Calculated properties

When the (100) orthorhombic BaMgSnAs₂ surface [Cmc2₁] (slab thickness = 6.8 Å) is calculated with HSE06 hybrid DFT, the density of states within about 0.2 eV of the Fermi level is 0.163 states/eV per atom.
We ran DFT (PBEsol) on the (100) tetragonal UCu₂Si₂ surface [I4/mmm] (slab thickness = 3.9 Å) and found that its density of states within about 0.2 eV of the Fermi level is 1.550 states/eV per atom and its spin polarisation near the Fermi level is 75.72 %.
We ran DFT (PBEsol) on monoclinic Hf₂Ti₂N₃ [C2/m] and found that its density of states within about 0.2 eV of the Fermi level is 0.436 states/eV per atom, its shear modulus (Hill average) is 135.7 GPa, its Young's modulus (Hill average) is 340.1 GPa, its Poisson's ratio (Hill average) is 0.253, its longitudinal speed of sound in a polycrystal is 6.431 km/s and its transverse speed of sound in a polycrystal is 3.696 km/s.
When the (110) cubic MgYScAl surface [F4̄3m] (slab thickness = 5.0 Å) is calculated with r2SCAN meta-GGA, the density of states within about 0.2 eV of the Fermi level is 1.415 states/eV per atom.